Calculated properties

r2SCAN run on Ga2Al3N3As2 (space group Imm2) finished: near-Fermi-level density of states (DOS, window half-width ≈ 0.2 eV) = 0.051 states/eV per atom
r2SCAN run on SrCd2Sn2 (space group I4/mmm, No. 139) finished: near-Fermi-level density of states (DOS, window half-width ≈ 0.2 eV) = 0.299 states/eV per atom, orientationally averaged unscreened plasma frequency = 3.732 eV, intraband plasma frequency ωp (E ∥ ab) = 3.938 eV, ħω_p,c = 3.281 eV, direction-averaged resistivity scaling figure of merit (ρ0λ) = 26.71 10⁻¹⁶ Ω m², ρ0λ within the basal plane = 25.67 10⁻¹⁶ Ω m²
PBEsol run on CaLaRh2 (space group P4/mmm, No. 123) (remark: doubtful) finished: near-Fermi-level density of states (DOS, window half-width ≈ 0.2 eV) = 0.535 states/eV per atom, average Fermi velocity = 4.270 10⁵ m/s
PBEsol run on TiNi4Al5 (space group P4/mmm, No. 123) finished: near-Fermi-level density of states (DOS, window half-width ≈ 0.2 eV) = 0.503 states/eV per atom, Voigt–Reuss–Hill shear modulus = 80.36 GPa, Hill-averaged Young's modulus = 206.0 GPa, stiffness matrix element C11 = 216.2 GPa, stiffness matrix element C12 = 128.1 GPa, stiffness matrix element C13 = 128.6 GPa
SOGGA run on Ca2PdAu (space group Fm-3m, No. 225), -1% biaxial strain in the (110) plane finished: near-Fermi-level density of states (DOS, window half-width ≈ 0.2 eV) = 0.464 states/eV per atom, average Fermi velocity = 6.903 10⁵ m/s, energy relative to the unstrained structure = 1.542 meV per atom, mean in-plane stress (negative in compression) = -1.077 GPa
LDA+SOC run on AuSnSb (space group F-43m, No. 216) finished: near-Fermi-level density of states (DOS, window half-width ≈ 0.2 eV) = 0.376 states/eV per atom, average Fermi velocity = 6.307 10⁵ m/s
HSE06 run on Sc2HfGaC (space group P4/mmm) finished: near-Fermi-level density of states (DOS, window half-width ≈ 0.2 eV) = 0.305 states/eV per atom
r2SCAN run on CaYZn4 (space group Immm, No. 71) finished: near-Fermi-level density of states (DOS, window half-width ≈ 0.2 eV) = 0.525 states/eV per atom
r2SCAN run on TiCuZnAl (space group Pmmm, No. 47) finished: near-Fermi-level density of states (DOS, window half-width ≈ 0.2 eV) = 0.631 states/eV per atom, average Fermi velocity = 3.896 10⁵ m/s
r2SCAN run on Rh2AgSn (space group Fm-3m, No. 225) finished: near-Fermi-level density of states (DOS, window half-width ≈ 0.2 eV) = 0.386 states/eV per atom, average Fermi velocity = 5.387 10⁵ m/s, orientationally averaged unscreened plasma frequency = 5.045 eV, direction-averaged resistivity scaling figure of merit (ρ0λ) = 14.55 10⁻¹⁶ Ω m²
optB88-vdW run on TiWNbC3 (space group P3m1) finished: near-Fermi-level density of states (DOS, window half-width ≈ 0.2 eV) = 0.396 states/eV per atom
rev-vdW-DF2 run on HfNb2 (space group P-6m2) finished: near-Fermi-level density of states (DOS, window half-width ≈ 0.2 eV) = 1.201 states/eV per atom, average Fermi velocity = 3.265 10⁵ m/s, stiffness matrix element C11 = 208.0 GPa, stiffness matrix element C12 = 125.5 GPa, stiffness matrix element C13 = 87.01 GPa, stiffness matrix element C33 = 283.7 GPa
r²SCAN+SOC run on BaCaMg (space group I4mm, No. 107), on the lattice of BaCaZn finished: near-Fermi-level density of states (DOS, window half-width ≈ 0.2 eV) = 1.053 states/eV per atom, average Fermi velocity = 3.363 10⁵ m/s
HISS run on Ba2Ag3Ga (space group Pmm2, No. 25) finished: near-Fermi-level density of states (DOS, window half-width ≈ 0.2 eV) = 0.505 states/eV per atom
r2SCAN run on MgNb2Si2 (space group P4/mbm, No. 127), on the lattice of MgMo2Si2 finished: near-Fermi-level density of states (DOS, window half-width ≈ 0.2 eV) = 0.608 states/eV per atom
PBEsol run on MnCuGa (space group P6_3/mmc, No. 194), +1.6% biaxial strain in the (11-20) plane finished: near-Fermi-level density of states (DOS, window half-width ≈ 0.2 eV) = 0.595 states/eV per atom, spin polarization near the Fermi level = -33.85 %, highest spin moment of any atom = 2.979 Bohr magnetons, energy relative to the unstrained structure = 5.184 meV per atom, mean in-plane stress (negative in compression) = 3.868 GPa